First-principles data

amorphous mixed oxide of indium, gallium and zinc in the atomic proportions 1:4:1, Ga atom (neighbours O at 1.85, 1.86, 1.86 and 1.87 Å; nearest metal Ga at 3.09 Å; 2.93 Å from the defect) at interstitial H (charge 0; as H on metal; nearest metals Zn at 1.7 Å, Zn at 1.8 Å, Ga at 2.9 Å, Ga at 3.0 Å and In at 3.1 Å) / LAK on r²SCAN geometries (remark: a learned potential made the glass; the structure isn't a minimum in HSE06; the isotropic part lacks core polarization; this form is never the stable one in HSE06) / isotropic ⁶⁹Ga hyperfine coupling -32.4 MHz / principal ⁶⁹Ga hyperfine value (smallest in size) -31.2 MHz / principal ⁶⁹Ga hyperfine value (middle in size) -32.2 MHz / principal ⁶⁹Ga hyperfine value (largest in size) -33.9 MHz
amorphous mixed oxide of indium, gallium and zinc in the atomic proportions 1:3:6, Ga atom (neighbours O at 1.83, 1.92, 1.92 and 2.12 Å; nearest metal In at 2.94 Å; 1.5 Å from the defect) at an O vacancy (charge +1; the missing O was bonded to 2 Ga and 1 Zn; nearest metals Ga at 1.5 Å, Ga at 1.6 Å, Zn at 3.0 Å, Zn at 3.1 Å and Zn at 3.5 Å) / LAK on r²SCAN geometries (remark: not checked against measurements; a learned potential made the glass; the isotropic part lacks core polarization; this form is never the stable one in HSE06) / isotropic ⁶⁹Ga hyperfine coupling 626 MHz / principal ⁶⁹Ga hyperfine value (smallest in size) 596 MHz / principal ⁶⁹Ga hyperfine value (middle in size) 597 MHz / principal ⁶⁹Ga hyperfine value (largest in size) 686 MHz
amorphous GaZnO_x (Ga/Zn = 5/1), Ga atom (neighbours O at 1.80, 1.85 and 1.89 Å; nearest metal Ga at 2.59 Å; 1.95 Å from the defect) with the most spin in its sphere at an O vacancy holding one H (charge 0; as H on metal; the missing O was bonded to 3 Ga; nearest metals Ga at 1.9 Å, Ga at 1.9 Å, Ga at 2.0 Å, Ga at 3.6 Å and Zn at 3.7 Å) / LAK on r²SCAN geometries (remark: not checked against measurements; a learned potential made the glass; the isotropic part lacks core polarization; this form is never the stable one in HSE06) / isotropic ⁶⁹Ga hyperfine coupling 1238 MHz / principal ⁶⁹Ga hyperfine value (smallest in size) 1177 MHz / principal ⁶⁹Ga hyperfine value (middle in size) 1181 MHz / principal ⁶⁹Ga hyperfine value (largest in size) 1354 MHz
amorphous Ga-Zn oxide (Ga:Zn = 1:2), Ga atom (neighbours O at 1.82, 1.83, 1.87 and 1.87 Å; nearest metal Zn at 2.95 Å; 4.27 Å from the defect) at an O vacancy (charge +1; the missing O was bonded to 1 Ga and 3 Zn; nearest metals Ga at 1.7 Å, Zn at 1.8 Å, Zn at 2.6 Å, Zn at 2.6 Å and Zn at 3.5 Å) / r²SCAN (remark: not checked against measurements; a learned potential made the glass; this method's Ga and In couplings were 30 to 70% too small in two measured radicals; the isotropic part lacks core polarization; this form is never the stable one in HSE06) / isotropic ⁶⁹Ga hyperfine coupling 49.4 MHz / principal ⁶⁹Ga hyperfine value (smallest in size) 46.9 MHz / principal ⁶⁹Ga hyperfine value (middle in size) 47.5 MHz / principal ⁶⁹Ga hyperfine value (largest in size) 53.9 MHz
amorphous form of Ga$_{2}$O$_{3}$, Ga atom (neighbours O at 1.84, 1.85, 1.87 and 1.89 Å; nearest metal Ga at 2.93 Å; 4.32 Å from the defect) at an O vacancy (charge +1; the missing O was bonded to 3 Ga; nearest metals Ga at 1.7 Å, Ga at 2.1 Å, Ga at 2.4 Å, Ga at 3.2 Å and Ga at 3.4 Å) / LAK on r²SCAN geometries (remark: not checked against measurements; a learned potential made the glass; the isotropic part lacks core polarization; this form is never the stable one in HSE06) / isotropic ⁶⁹Ga hyperfine coupling 55.0 MHz / principal ⁶⁹Ga hyperfine value (smallest in size) 53.0 MHz / principal ⁶⁹Ga hyperfine value (middle in size) 53.4 MHz / principal ⁶⁹Ga hyperfine value (largest in size) 58.6 MHz
amorphous mixed oxide of indium, gallium and zinc in the atomic proportions 2:1:1, Ga atom (neighbours O at 1.84, 1.86, 1.87 and 1.89 Å; nearest metal In at 3.06 Å; 2.47 Å from the defect) at interstitial H (charge 0; as H on metal; nearest metals In at 1.9 Å, Ga at 2.5 Å, In at 3.0 Å, Zn at 3.2 Å and In at 3.3 Å) / HSE06 on r²SCAN geometries (remark: a learned potential made the glass; the structure isn't a minimum in HSE06; this method's Ga and In couplings were 30 to 70% too small in two measured radicals; the isotropic part lacks core polarization; this form is never the stable one in HSE06) / isotropic ⁶⁹Ga hyperfine coupling -35.3 MHz / principal ⁶⁹Ga hyperfine value (smallest in size) -34.3 MHz / principal ⁶⁹Ga hyperfine value (middle in size) -35.0 MHz / principal ⁶⁹Ga hyperfine value (largest in size) -36.5 MHz
amorphous GaZnO_x (Ga/Zn = 1/1), Ga atom (neighbours O at 1.83, 1.88 and 1.90 Å; H at 1.61 Å; nearest metal Zn at 2.86 Å; 1.61 Å from the defect) at an O vacancy holding one H (charge 0; as H on metal; the missing O was bonded to 2 Ga and 2 Zn; nearest metals Ga at 1.8 Å, Ga at 1.8 Å, Zn at 2.3 Å, Zn at 2.3 Å and Zn at 3.5 Å) / r²SCAN (remark: not checked against measurements; a learned potential made the glass; this method's Ga and In couplings were 30 to 70% too small in two measured radicals; the isotropic part lacks core polarization; this form is never the stable one in HSE06) / isotropic ⁶⁹Ga hyperfine coupling -21.4 MHz / principal ⁶⁹Ga hyperfine value (smallest in size) -7.1 MHz / principal ⁶⁹Ga hyperfine value (middle in size) -27.9 MHz / principal ⁶⁹Ga hyperfine value (largest in size) -29.3 MHz
amorphous form of InGaZnO$_{4}$, Ga atom (neighbours O at 1.79, 1.85 and 1.90 Å; nearest metal Ga at 3.00 Å; 1.89 Å from the defect) with the most spin in its sphere at an O vacancy (charge +1; the missing O was bonded to 1 In, 1 Ga and 2 Zn; nearest metals Ga at 1.9 Å, Zn at 2.2 Å, Zn at 2.3 Å, In at 2.4 Å and Zn at 3.3 Å) / r²SCAN (remark: not checked against measurements; a learned potential made the glass; it may ionize in a larger cell; this method's Ga and In couplings were 30 to 70% too small in two measured radicals; the isotropic part lacks core polarization; this form is never the stable one in HSE06) / isotropic ⁶⁹Ga hyperfine coupling 1579 MHz / principal ⁶⁹Ga hyperfine value (smallest in size) 1515 MHz / principal ⁶⁹Ga hyperfine value (middle in size) 1517 MHz / principal ⁶⁹Ga hyperfine value (largest in size) 1706 MHz